a-Ga2O3, O atom (bonded to 4 Ga; 2.61 Å from the defect) at an O vacancy holding one H (charge -1; as H on metal; the missing O was bonded to 3 Ga; nearest metals Ga at 1.4 Å, Ga at 1.5 Å, Ga at 2.6 Å, Ga at 2.8 Å and Ga at 3.4 Å) by DFT-r2SCAN (remark: such values missed their lab check; a learned potential made the glass; the structure isn't a minimum in HSE06; metals trap two of the electrons) → ¹⁷O quadrupolar coupling constant C_Q 2.94 MHz, asymmetry parameter of the nuclear quadrupole interaction 0.86
a-In–Ga–Zn–O with cation ratio In:Ga:Zn = 3:1:1, O atom (bonded to 2 In and 2 Zn; 3.08 Å from the defect) at an O vacancy holding one H (charge -1; as H on metal; the missing O was bonded to 2 In and 2 Zn; nearest metals Zn at 1.7 Å, In at 2.2 Å, Zn at 2.3 Å, In at 2.6 Å and Zn at 3.7 Å) by DFT-r2SCAN (remark: such values missed their lab check; a learned potential made the glass; it may ionize in a larger cell; metals trap two of the electrons, and in HSE06 such forms are almost never as stable as charge +1) → ¹⁷O quadrupolar coupling constant C_Q 3.52 MHz, asymmetry parameter of the nuclear quadrupole interaction 0.78
amorphous In-Ga mixed oxide with a molar In-to-Ga ratio of 2:1, O atom (bonded to 3 In and 1 Ga at 2.12 to 2.34 Å), quenched sample no. 3, free of defects by DFT-r2SCAN (remark: such values missed their lab check; a learned potential made the glass) → ¹⁷O quadrupolar coupling constant C_Q -1.25 MHz, asymmetry parameter of the nuclear quadrupole interaction 0.57
a-In2O3, O atom (bonded to 3 In; 2.88 Å from the defect) at an O vacancy (charge +2; the missing O was bonded to 4 In; nearest metals In at 2.2 Å, In at 2.6 Å, In at 2.7 Å, In at 2.8 Å and In at 3.6 Å) by HSE06 on r²SCAN geometries (remark: such values missed their lab check; a learned potential made the glass; includes a lasting rearrangement of the glass) → ¹⁷O quadrupolar coupling constant C_Q 6.00 MHz
amorphous In-Ga mixed oxide with a molar In-to-Ga ratio of 1:2, O atom (bonded to 1 In and 2 Ga; 2.54 Å from the defect) at an O vacancy holding one H (charge +1; as H on metal; the missing O was bonded to 1 In and 2 Ga; nearest metals Ga at 1.8 Å, Ga at 1.9 Å, In at 2.1 Å, Ga at 3.0 Å and Ga at 3.3 Å) by HSE06 on r²SCAN geometries (remark: such values missed their lab check; a learned potential made the glass) → ¹⁷O quadrupolar coupling constant C_Q 4.75 MHz
amorphous Ga-Zn oxide (Ga:Zn = 5:1), O atom (bonded to 2 Ga and 1 Zn; 3.32 Å from the defect) at interstitial H (charge +1; as a hydroxyl; nearest metals Ga at 2.3 Å, Ga at 2.4 Å, Ga at 2.5 Å, Ga at 2.6 Å and Ga at 3.4 Å) by LAK on r²SCAN geometries (remark: such values missed their lab check; a learned potential made the glass; includes a lasting rearrangement of the glass) → ¹⁷O quadrupolar coupling constant C_Q 4.79 MHz
a-In–Ga–Zn–O with cation ratio In:Ga:Zn = 2:3:1, O atom (bonded to 2 Ga and 1 Zn; 2.85 Å from the defect) at an O vacancy (charge +2; the missing O was bonded to 1 In, 2 Ga and 1 Zn; nearest metals In at 2.0 Å, Ga at 2.0 Å, Zn at 2.2 Å, Ga at 2.4 Å and Ga at 3.4 Å) by DFT-r2SCAN (remark: such values missed their lab check; a learned potential made the glass; includes a lasting rearrangement of the glass) → ¹⁷O quadrupolar coupling constant C_Q 4.78 MHz, asymmetry parameter of the nuclear quadrupole interaction 0.84
a-In–Ga–Zn–O with cation ratio In:Ga:Zn = 3:2:1, O atom (bonded to 3 In and 1 Ga at 1.88 to 2.35 Å), quenched sample no. 6, free of defects by DFT-r2SCAN (remark: such values missed their lab check; a learned potential made the glass) → ¹⁷O quadrupolar coupling constant C_Q 2.72 MHz, asymmetry parameter of the nuclear quadrupole interaction 0.75
a-In–Ga–Zn–O with cation ratio In:Ga:Zn = 2:1:2, O atom (bonded to 2 In and 1 Zn at 1.91 to 2.15 Å), quenched sample no. 7, free of defects by DFT-r2SCAN (remark: such values missed their lab check; a learned potential made the glass) → ¹⁷O quadrupolar coupling constant C_Q -5.20 MHz, asymmetry parameter of the nuclear quadrupole interaction 0.85
a-In–Ga–Zn–O with cation ratio In:Ga:Zn = 2:1:3, O atom (bonded to 3 In; 3.31 Å from the defect) at an O vacancy (charge +2; the missing O was bonded to 2 In and 2 Zn; nearest metals In at 2.4 Å, In at 2.4 Å, Zn at 2.6 Å, Zn at 3.4 Å and Zn at 3.5 Å) by LAK on r²SCAN geometries (remark: such values missed their lab check; a learned potential made the glass) → ¹⁷O quadrupolar coupling constant C_Q 5.60 MHz
amorphous InGaZnO4 (cooled at 3 K/ps), O atom (bonded to 2 In and 3 Zn; to 2 In and 2 Zn without the defect; 2.54 Å from the defect) at an O vacancy holding one H (charge -1; as H on metal; the missing O was bonded to 1 In, 1 Ga and 2 Zn; nearest metals Zn at 1.3 Å, Ga at 1.9 Å, Zn at 1.9 Å, In at 2.6 Å and Ga at 3.2 Å) by DFT-r2SCAN (remark: such values missed their lab check; a learned potential made the glass; it may ionize in a larger cell; metals trap two of the electrons, and in HSE06 such forms are almost never as stable as charge +1) → ¹⁷O quadrupolar coupling constant C_Q 0.67 MHz, asymmetry parameter of the nuclear quadrupole interaction 0.61
a-In–Ga–Zn–O with cation ratio In:Ga:Zn = 1:3:6, O atom (bonded to 1 In, 1 Ga and 1 Zn; 3.19 Å from the defect) at an O vacancy holding one H (charge -1; as H on metal; the missing O was bonded to 1 Ga and 3 Zn; nearest metals Zn at 1.5 Å, Ga at 1.7 Å, Zn at 2.0 Å, Zn at 2.3 Å and Ga at 3.5 Å) by HSE06 on r²SCAN geometries (remark: such values missed their lab check; a learned potential made the glass; metals trap two of the electrons, and in HSE06 such forms are almost never as stable as charge +1) → ¹⁷O quadrupolar coupling constant C_Q 5.85 MHz
amorphous In-Ga-Zn oxide (In:Ga:Zn = 1:4:1), O atom (bonded to 2 In, 1 Ga and 1 Zn; 2.32 Å from the defect) at interstitial H (charge -1; as a hydroxyl; nearest metals In at 2.4 Å, Ga at 2.5 Å, Ga at 2.7 Å, In at 2.8 Å and In at 2.8 Å) by DFT-r2SCAN (remark: such values missed their lab check; a learned potential made the glass; metals trap two of the electrons, and in HSE06 such forms are almost never as stable as charge +1; includes a lasting rearrangement of the glass) → ¹⁷O quadrupolar coupling constant C_Q 3.62 MHz, asymmetry parameter of the nuclear quadrupole interaction 0.56
amorphous In-Zn mixed oxide with a molar In-to-Zn ratio of 5:1, O atom (bonded to 3 In at 2.09 to 2.14 Å), quenched sample no. 5, free of defects by DFT-r2SCAN (remark: such values missed their lab check; a learned potential made the glass) → ¹⁷O quadrupolar coupling constant C_Q 4.67 MHz, asymmetry parameter of the nuclear quadrupole interaction 0.33
amorphous In-Ga oxide (In:Ga = 1:5), O atom (bonded to 1 In and 2 Ga; 3.43 Å from the defect) at interstitial H (charge +1; as a hydroxyl; nearest metals Ga at 2.3 Å, Ga at 2.5 Å, Ga at 2.5 Å, Ga at 2.7 Å and Ga at 3.2 Å) by HSE06 on r²SCAN geometries (remark: such values missed their lab check; a learned potential made the glass) → ¹⁷O quadrupolar coupling constant C_Q 5.94 MHz
amorphous In-Ga-Zn oxide (In:Ga:Zn = 3:1:2), O atom (bonded to 1 In, 1 Ga and 1 Zn; 3.33 Å from the defect) at interstitial H (charge -1; as H on metal; nearest metals Ga at 1.7 Å, In at 1.9 Å, In at 2.3 Å, Zn at 3.2 Å and Ga at 3.5 Å) by LAK on r²SCAN geometries (remark: such values missed their lab check; a learned potential made the glass; usually not the lowest form at this charge) → ¹⁷O quadrupolar coupling constant C_Q 3.32 MHz